First-principles data

Formula	Symmetry	System	Theory	Remark	Result
amorphous SiO2 with 4.1 OH per nm²	-	C atom (in a molecule with no bond to the surface; bonded to H and 2 C) of intact adsorbed acetylacetone (enol), coverage 0.69 per nm²	r2SCAN+rVV10	one small patch, and a learned potential made the glass; the surface is metastable, as it has a lower form	bond distance R(C–H) 1.08 angstrom; min. C-C bond distance 1.38 angstrom; longest C-C bond distance 1.42 angstrom; vertical distance above the highest heavy atom of the adsorbate-free surface -0.3 angstrom
fluorinated α-Al2O3(0001), with 15.3 F per nm²	-	ligand transfer F* + BCl3 → Cl* + BFCl2, which hands Cl to a top Al atom (originally bonded to 3 O and 3 F; already with 2 Cl in place of as many F), 1.37 nm² cell	ωB97M-V//r2SCAN+rVV10	not checked against measurements	binding energy of the reactant on the surface before reaction (negative if bound) -0.36 eV
amorphous In-Ga-Zn oxide (In:Ga:Zn = 3:1:2)	-	In atom (bonded to 5 O and 1 H; to 6 O without the defect; 2.20 Å from the defect) at an O vacancy holding one H (charge +1; as H on metal; the missing O was bonded to 3 In; nearest metals In at 2.0 Å, In at 2.0 Å, In at 2.2 Å, Ga at 3.5 Å and Zn at 3.7 Å)	r²SCAN	not checked against measurements; a learned potential made the glass; without the cell's charged background, about 0.2 eV higher per unit of positive charge; with the core hole its sign may differ	In 1s XPS binding energy shift (initial-state approximation) referenced to the mean of all In sites in the defect-free film 0.73 eV; initial-state chemical shift of the In 1s XPS binding energy from the same atom's defect-free value 0.67 eV
amorphous InGaZnO_x (In/Ga/Zn molar ratio 4/2/3)	-	In atom (neighbours O at 2.09, 2.11, 2.16, 2.18 and 2.20 Å; nearest metal In at 3.22 Å; 4.87 Å from the defect) at an O vacancy (charge +1; the missing O was bonded to 3 In; nearest metals In at 1.9 Å, In at 2.2 Å, In at 2.3 Å, Ga at 3.0 Å and Zn at 3.1 Å)	LAK on r2SCAN geometries	a learned potential made the glass; it may ionize in a larger cell; this form is never the stable one in HSE06	s-like net spin within the atom's PAW radius 0.004 electrons; on-site p spin magnetisation within the PAW radius 0.003 electrons; nd↑ − nd↓ in the atom's PAW sphere 0.001 electrons
one Zr atom on free-standing monolayer h-BN with a divacancy	-	-	rev-vdW-DF2 on r2SCAN+rVV10 geometries	not checked against measurements; an electronic state is unsure; leaving the opening costs more	out-of-plane migration barrier through the layer from the landing site 1.48 eV
gas-phase ligand exchange Ru(C2H5)Cp(CO)2 + SiH2Cl2 → RuHCp(CO)2 + SiHCl2CH2CH3	-	-	r2SCAN-D4//ωB97X-D3(BJ)	not checked against measurements	enthalpy of reaction at 298 K -81.3 kJ/mol
a-SiC:H with 42 at.% H (modeled as Si40C44H60)	-	one triplet O2 molecule, most favorable site in one cell, center to nearest glass atom 2.92 Å before insertion, shortest contact after insertion 2.63 Å for O–H	PBE0-D3(BJ) on r2SCAN+rVV10 geometries	not checked against measurements; the glass is a bond-switching model; the search can miss sites where the gas takes an electron or reacts	binding energy of the dissolved species in the host (free gas as zero, negative if bound) -0.25 eV
zincblende AlAs	F-43m, No. 216	Zr_Al, N_defect = 1e20 cm^-3, charge state +1, free-carrier scattering omitted	HSE06 (partly with r2SCAN force constants) + T-matrix and Boltzmann transport	the same calculation in r2SCAN missed its lab check on dopants that give free carriers; the defect's scattering is probably a little low	average inverse phonon lifetime due to defects at 0.5 THz 0.058 ns⁻¹; average inverse phonon lifetime due to defects at 1 THz 1.2 ns⁻¹; average inverse phonon lifetime due to defects at 1.5 THz 13 ns⁻¹; average inverse phonon lifetime due to defects at 2 THz 180 ns⁻¹; average inverse phonon lifetime due to defects at 3 THz 76 ns⁻¹; average inverse phonon lifetime due to defects at 4 THz 58 ns⁻¹
Ir	Fm-3m	Ir vacancy at the intrinsic stacking fault on (111)	RPBE on r2SCAN geometries	not checked against measurements	E_seg at the site nearest the fault plane, negative for binding -0.382 eV
CHCHCC adsorbed on Ru(10-15)	-	-	optB88-vdW//rev-vdW-DF2	the same calculation in rev-vdW-DF2 missed its lab check	formation energy relative to CH4(g) and H2(g) 3.70 eV
decomposition of adsorbed CH2C(O)O to adsorbed CH2 and adsorbed CO2 on the Mo(111) surface	-	-	rev-vdW-DF2	not checked against measurements	reaction energy for separately adsorbed reactants and products 0.30 eV
amorphous InGaZnO_x (In/Ga/Zn molar ratio 10/1/1)	-	O atom (bonded to 3 In and 1 Ga; 3.83 Å from the defect) at interstitial H (charge -1; as H on metal; nearest metals In at 1.8 Å, In at 2.0 Å, Ga at 3.2 Å, In at 3.3 Å and Zn at 3.5 Å)	HSE06 on r2SCAN geometries	such values missed their lab check; a learned potential made the glass; usually not the lowest form at this charge	C_Q(¹⁷O) 1.48 MHz
bare copper(111)	-	full inhibitor layer of hexafluoroacetylacetone (enol) (bound by Hhfac → C5HO2F6* + ½ H2), 1.48 nm² slab cell, inhibitor loading 2.7 molecules/nm²	optB88-vdW//r2SCAN+rVV10	r2SCAN+rVV10 missed its lab check on layers' densities and losses	mean reaction energy per molecule -0.77 eV; reaction energy of putting back the most weakly held molecule -0.90 eV
monolayer of MoS2	-	one impact of a neutral 15 eV Ar atom, incident along the normal, aimed at a point 0.1 Å from the middle of the widest gap between the top atoms, on a line that passes 1.73 Å from S at the top and 1.87 Å from S at the top, slab at 0 K, at the moment of the greatest force on the projectile	r2SCAN+rVV10 on r2SCAN geometries	not checked against measurements; one trajectory, not a mean	potential energy change ΔE_pot from the resting slab and far-off projectile 8.30 eV
amorphous InGaZnO_x (In/Ga/Zn molar ratio 1/1/4)	-	Zn atom (bonded to 4 O at 1.90 to 2.06 Å) (the higher in coupling of 2 such), non-defective cell, melt-quench realization 2	r2SCAN with semicore states	such values missed their lab check; a learned potential made the glass	⁶⁷Zn NQCC (C_Q) 19.9 MHz
gas-phase oxidative addition Ir(MeCp) + CH3CH2I → Ir(C2H5)(MeCp)I	-	-	ωB97M-V//ωB97X-D3(BJ)	this method missed its lab check on transition metals' reaction enthalpies; strong spin-orbit coupling is left out	enthalpy of reaction at 298 K -378.8 kJ/mol; ΔG of reaction at 100 °C and 1 bar -306.9 kJ/mol; ΔG of reaction at 200 °C and 1 bar -286.9 kJ/mol; ΔG of reaction at 300 °C and 1 bar -266.9 kJ/mol; ΔG of reaction at 400 °C and 1 bar -246.9 kJ/mol